Computed values

MgV2O4 (#88) by r2SCAN+U => phonon mean free path at 50% cumulative lattice thermal conductivity at room temperature (BTE, r2SCAN+U) 146.3 nm, r2SCAN+U BTE 4ph share of heat-carrying phonon scattering at room temperature 3.2 %